MgCN2 (magnesium cyanamide) (space group R-3m, no. 166) by r2SCAN+rVV10 -> atomic volume 10.8 Å³ per atom
BiGaS3 (space group P21/m, no. 11) by r2SCAN+rVV10 -> magnetization M 0.00 μB/atom